First-principles data

| Formula | Symmetry | Case | Method | Remark | Formation energy from the elements [eV atom⁻¹] |
|---|---|---|---|---|---|
| Au8CuAgIn2 | No. 47 | (1+1) SL | WC | doubtful: it includes the strain energy of another functional's geometry | -0.08 |
| CaAsH | No. 160 | - | MACE-MPA-0 (machine-learned potential) | - | -0.69 |
| PdPtSi | No. 129 | (1+1) SL | SCAN | doubtful: it includes the strain energy of another functional's geometry | -0.82 |
| VMo2 | No. 164 | - | HSE06 | - | -0.13 |